DFT results

[HSE06 on r2SCAN geometries] indium zinc oxide (amorphous, 1 In per 5 Zn), Zn atom (bonded to 4 O and 1 H; to 5 O without the defect; 1.92 Å from the defect) at interstitial H (charge -1; as H on metal; nearest metals Zn at 1.7 Å, Zn at 1.9 Å, In at 2.5 Å, Zn at 2.6 Å and Zn at 2.7 Å) (remark: such values missed their lab check; a learned potential made the glass; usually not the lowest form at this charge): quadrupole coupling C_Q of ⁶⁷Zn = 21.1 MHz
[ωB97M-V//ωB97X-D3(BJ)] gas-phase ion-pair formation e⁻ + isoprene → CH2CHCCH2⁺ + CH3⁻ + e⁻, parent molecule: 2-methyl-1,3-butadiene (remark: not checked against measurements): thermochemical threshold energy at 0 K = 11.17 eV
[RPBE at r2SCAN's lattice] β-trisilicon tetranitride in #176, nearest-neighbor C_Si–B_Si pair, charge state +1, Cs symmetry (remark: further local modes may be missing): mean distance from C to 3 N neighbours (for the defect's C) = 1.395 Å, mean distance from B to 4 N neighbours (for the defect's B) = 1.575 Å
[transition-state theory on r2SCAN+rVV10] a-SiO2 (4.1 OH/nm²), reaction [CH3O3S]* + Mo(CO)6 → [CH3O3S]Mo(CO)5* + CO at a full inhibitor layer of methanesulfonic acid (bound by MeSO3H + OH* → CH3SO3* + H2O; 3.4 per nm²), less one molecule per cell,, lateral cell area 1.45 nm², under 10 Pa of gas (remark: not checked against measurements; one patch of a glass that a learned potential made; the slab has a lower form; with estimated vibrations): log10 of the net rate per site in s⁻¹, ignoring competing reactions (150 °C) = -9.1, log10 of the net rate per site in s⁻¹, ignoring competing reactions (250 °C) = -7.3, log10 of the net rate per site in s⁻¹, ignoring competing reactions (350 °C) = -6.0
[binary-encounter-Bethe (BEB) theory on Hartree-Fock orbitals with an ωB97M-V threshold] gaseous TiCp2, name: bis(cyclopentadienyl)titanium (remark: not checked against measurements; Hartree-Fock's electronic state may differ from DFT's): total electron-impact ionization cross section at 50 eV = 26.4 Å², total electron-impact ionization cross section at 70 eV = 27.5 Å², total electron-impact ionization cross section at 100 eV = 26.4 Å², total electron-impact ionization cross section at 200 eV = 20.8 Å², total electron-impact ionization cross section at 500 eV = 12.1 Å², total electron-impact ionization cross section at 1000 eV = 7.35 Å²
[r²SCAN] amorphous In-Ga-Zn oxide (In:Ga:Zn = 2:2:1), O atom (bonded to 2 In, 1 Ga and 1 Zn at 1.94 to 2.24 Å) (the 3rd highest in coupling of 3 such), defect-free, quenched sample 1 (remark: such values missed their lab check; a learned potential made the glass): quadrupole coupling C_Q of ¹⁷O = -1.09 MHz, field-gradient asymmetry η = 0.63
[DD-RSH-CAM] YAG (yttrium aluminium garnet), Ti_Y center: distance from the Ti atom to its nearest neighbour, O (charge +1) = 1.96 Å, displacement of the Ti atom from the lattice site (charge +1) = 0.52 Å, distance from the Ti atom to its nearest neighbour, O (charge 0) = 2.16 Å, displacement of the Ti atom from the lattice site (charge 0) = 0.01 Å, distance from the Ti atom to its nearest neighbour, O (charge -1) = 2.30 Å, displacement of the Ti atom from the lattice site (charge -1) = 0.01 Å
[optB88-vdW//rev-vdW-DF2] SiClF adsorbed on Si-terminated hexagonal MoSi2(10-11) (remark: the same calculation in rev-vdW-DF2 missed its lab check; some starts fell apart, so it may be short-lived): formation energy (against HF(g), SiH4(g), HCl(g) and H2(g)) = -2.96 eV
[harmonic transition-state theory on rev-vdW-DF2] surface reaction AlH3Cl(ads) + WCl4(ads) → WHCl4(ads) + AlH2Cl(ads) on W(110) (remark: this method missed its lab check on barriers; only an estimate, as no saddle converged): log10 of the forward rate constant in s⁻¹ (200 °C, per site at unit coverages) = 5.0, log10 of the forward rate constant in s⁻¹ (300 °C, per site at unit coverages) = 6.4, log10 of the forward rate constant in s⁻¹ (400 °C, per site at unit coverages) = 7.4, log10 of the backward rate constant in s⁻¹ (300 °C, per site at unit coverages) = 6.9
[r²SCAN] wurtzite AlN co-doped with 25% Mg and 25% Hf on the cation sublattice, with the dopants restricted to every other basal plane, fully relaxed Al24Mg12Hf12N48 supercell: static permittivity perpendicular to c (at fixed strain) = 9.74, static permittivity along c (at fixed strain) = 11.67
[r²SCAN] P substituting for W at the (211) twin boundary in C11b WSi2, substituting on the most open W site, one solute atom per 0.85 nm² (remark: not checked against measurements): segregation energy from a substitutional site in bulk WSi2 (negative if bound) = -2.08 eV
[r2SCAN+rVV10] (101)-oriented head-to-tail 90° domain wall in the Pca21 phase of HfO2, a twin that exchanges a and c, by the operation (c,-b,a) (remark: not checked against measurements): computed band gap (of a single domain, on the supercell's k-mesh) = 4.9 eV, computed band gap (with the walls, on the supercell's k-mesh) = 4.5 eV, valence band edge relative to a single domain's = 0.34 eV, conduction band edge relative to a single domain's = -0.09 eV, size of the potential step across the wall = 0.17 eV